- HfCp(NMe2)3 adsorbed on a free monolayer of WS2, non-dissociative adsorption, θ = 0.72 nm⁻²: r2SCAN+rVV10 shortest nonbonded distance from adsorbate H to surface S 2.76 Å, largest change in Hf-C bond length on adsorption -0.056 Å, largest change in Hf-N bond length on adsorption 0.021 Å, largest change in C-H bond length on adsorption 0.011 Å